First-principles data

formula, case, functional, remark, result
silicon (100)-(2×1) with a single fluorine on each dimer atom, "etch step (*Si)2(*SiF)GeF + HF(g) → (*Si)2GeF2 + *SiHF (HF breaking the Ge-Si dimer bond; Ge in place of the reacting Si atom), 1.18 nm² cell", HSE06-D3(BJ)//r2SCAN+rVV10, r2SCAN+rVV10 missed its lab check on barriers, activation barrier (from the adsorbed state) 1.77 eV
α-cristobalite SiO2(101) with 4.9 single silanols per nm², "etch step (*O)SiF3 + H2O(g) + H2O(g) → *OH + H2O(g) + SiF3(OH)(g) (H2O breaking the last Si-O back bond, with a second H2O as the proton's relay; once the site has reacted with 2 HF), 1.63 nm² cell", HSE06-D3(BJ)//r2SCAN+rVV10 with a CCSD(T) cluster correction, r2SCAN+rVV10 missed its lab check on barriers; a higher saddle may lie on the way; the saddle covers only a later part of the step, "activation barrier (from the adsorbed state) 1.29 eV; transition-state energy (relative to the separated reactants) -0.02 eV; overall barrier (largest rise from any state to a later one, desorption included) 1.56 eV"
"F/NH-terminated β-Si3N4(0001) (6.0 F/nm², 6.0 NH/nm²)", "etch step (*N)SiF3 + HCl(g) → *NH + SiClF3(g) (HCl breaking the last Si-N back bond; once the site has reacted with 2 HF), 1.50 nm² cell", r2SCAN+rVV10, this method missed its lab check on barriers, activation barrier (from the adsorbed state) 1.29 eV; transition-state energy (relative to the separated reactants) 1.00 eV; reverse barrier (from the adsorbed products) 1.55 eV
H-terminated Ge(111) with one H per top-layer Ge atom, "etch step (*Ge)SiI3 + I(g) → *Ge• + SiI4(g) (I• breaking the last Si-Ge back bond, from the Si side), 1.25 nm² cell", RPBE//r2SCAN+rVV10, r2SCAN+rVV10 missed its lab check on barriers; a barrierless path may exist; semilocal DFT tends to lower or remove radicals' barriers, "activation barrier (from the adsorbed state) 0.58 eV; overall barrier (largest rise from any state to a later one, desorption included) 0.58 eV"
"Si0.5Ge0.5(100)-(2×1), with one Cl on each dimer atom", "etch step (*Si)SiCl3 + *Ge-Cl → *Si-*Ge + SiCl4(g), where the two that stay were already bonded before the step (SiCl4 leaving, with a neighbour's Cl; once the site has reacted with 2 Cl2), at the Si that starts bonded to Cl at 2.05, Cl at 2.05, Cl at 2.06 and Si at 2.46 Å, whose 2.46 Å bond breaks, 1.22 nm² cell", RPBE//r2SCAN+rVV10, r2SCAN+rVV10 missed its lab check on barriers; includes the strain of a crowded layer; one random arrangement of the alloy, activation barrier 0.07 eV